With HSE06, we obtain for NbCo2Cu (Fm-3m) (remark: doubtful: a missing or small moment may come from starting with too little spin, or none) a volume of 12.1 Å³ per atom.
With r²SCAN, we obtain for Ba$_6$S$_5$Te (C2/m) (+4.5% [001]/[010] shear strain) an energy relative to the unstrained cell of 5.291 meV/atom and a shear stress of 1.079 GPa.
With r²SCAN, we obtain for Cs$_2$TeSOF$_4$ (Cm) a lowest optical phonon at the zone centre (negative if imaginary) of 40.33 cm⁻¹, a mean electronic relative permittivity of 2.571 and a long-wavelength refractive index (mean over directions) of 1.604.
With optB88-vdW, we obtain for Ba2SeH2 (P-3m1) (remark: without LO-TO splitting) a highest zone-center phonon frequency of 769 cm⁻¹.
Calculations on Ge$_2$TeSe$_6$ (C2/m) (fixed Sn$_2$TeSe$_6$ cell) with vdW-DF-cx yield a density of states within about 0.2 eV of the Fermi level of 0.149 states/eV per atom.
With PET-MAD-S 1.6 (machine-learned potential), we obtain for BaYCuSe$_3$ (Cmcm) ((001) biaxial strain, ε = -2%) a volume of 25.2 Å³ per atom.
Calculations on Sc$_6$BiSb$_2$S$_3$ (C2/m) with LDA (VWN) (remark: doubtful: it includes the strain energy of another functional's geometry) yield an energy of mixing from Sc2BiS and Sc2SbS in the R-3m structure of 1.830 meV/atom.
Calculations on KHBr$_2$ (R$\bar{3}$m) (under uniaxial strain of -3.6% in the [1$\bar{1}$00] direction) with rSCAN yield a theoretical smallest direct gap of 5.145 eV.
Calculations on Fe3N (P6322) with r²SCAN yield a density of 7.419 g/cm³, a mean distance to the nearest neighbour of 1.911 Å, a lattice constant a of 4.676 Å, a lattice constant c of 4.292 Å and a mean distance from the Fe site to its 2 nearest neighbours of 1.911 Å. Experiment gives Fe3N (P6322) a density of 7.353 g/cm³ (X-ray density) and a = 2.7 Å (hexagonal, hcp iron subcell).
Calculations on Ag$_2$TiCrS$_4$ (P2/m) with optB86b-vdW (remark: doubtful: it includes the strain energy of another functional's geometry) yield a formation energy of -0.78 eV per atom.
Calculations on ordered Cd$_{0.8}$Zn$_{0.2}$Se (R$\bar{3}$m) with r²SCAN yield a formation energy of -0.62 eV per atom.
With PBEsol, we obtain for Zn3Cu (Pmmm) a volume of 13.1 Å³ per atom.
With PBEsol, we obtain for NaScRuH$_6$ (F$\bar{4}$3m) a lowest optical phonon at the zone centre (negative if imaginary) of 182.5 cm⁻¹, a mean electronic relative permittivity of 6.631, a long-wavelength refractive index (mean over directions) of 2.575 and a birefringence (extraordinary less ordinary index) of 0.000.
With PBEsol, we obtain for MgAs$_2$ (I4$_1$22) a volume of 23.7 Å³ per atom.
Calculations on BaHfAs2O8 (C2/m) with r²SCAN yield a theoretical smallest direct gap of 4.942 eV.
Calculations on Sn$_2$Be$_2$SSe$_3$ (P3m1) with TM (remark: doubtful: the cell isn't fully relaxed) yield a volume of 23.3 Å³ per atom.